Simulation summary

At the r2SCAN+rVV10 level, Sr₂Pd₃Bi₃ (#71) shows a colour CIELAB (L*) of 72, a colour CIELAB (a*) of 2, a colour CIELAB (b*) of -4 and a colour CIELAB (C*) of 4. According to r²SCAN, TbB₂C₂ (#127) has a colour CIELAB (L*) of 58, a colour CIELAB (a*) of 18, a colour CIELAB (b*) of 9 and a colour CIELAB (C*) of 20. At the r²SCAN level, TiPdAg (#129) shows a colour CIELAB (L*) of 85, a colour CIELAB (a*) of -6, a colour CIELAB (b*) of 5 and a colour CIELAB (C*) of 8. According to r²SCAN, NiRhPdPt (#119) has a colour CIELAB (L*) of 88, a colour CIELAB (a*) of 0.00, a colour CIELAB (b*) of 4 and a colour CIELAB (C*) of 4. At the r²SCAN level, Y₂Ir₅InSi₂ (#127) shows a colour CIELAB (L*) of 79, a colour CIELAB (a*) of -2, a colour CIELAB (b*) of 11 and a colour CIELAB (C*) of 11. According to r²SCAN, HfPdIn (P-62c) has a colour CIELAB (L*) of 79, a colour CIELAB (a*) of -4, a colour CIELAB (b*) of 5 and a colour CIELAB (C*) of 6. According to r²SCAN, SrCa₂LaPt (#123) has a colour CIELAB (L*) of 79, a colour CIELAB (a*) of -1, a colour CIELAB (b*) of 7 and a colour CIELAB (C*) of 7. According to r²SCAN, Mn₂TaGa (#225) has a colour CIELAB (L*) of 74, a colour CIELAB (a*) of 5, a colour CIELAB (b*) of -3 and a colour CIELAB (C*) of 6.